| Formula | Space group | System | Method | Lattice constant a [Å] | Lattice constant c [Å] | Mean distance from the doped site to its 3 nearest neighbours [Å] | Change in volume per atom [%] |
|---|---|---|---|---|---|---|---|
| Mo4S3Se5 | P3m1 | P substituting for S (site 3 of 3), 1 in 9 | PBE+D3(BJ) | 3.234 | 24.65 | 2.441 | -0.786 |